First-principles data

With HSE, we obtain for Zn on Hf's site near the interface of amorphous HfO2 on amorphous In3GaZn2O8 (0.1 Å into the amorphous In3GaZn2O8 from interface 1, at a site bonded to 6 O) (remark: one site in one model; the glass itself may hold the carrier; involves a charge at which the stack's own anions bond to each other; this method missed its lab check) a (0/-2) charge transition level above the a-In₃GaZn₂O₈ VBM of 1.44 eV, a (0/-2) charge transition level below the CBM of amorphous In₃GaZn₂O₈ of 0.82 eV, a (0/-2) charge transition level above the a-HfO₂ VBM of 1.85 eV and a (0/-2) charge transition level below the CBM of amorphous HfO₂ of 3.70 eV.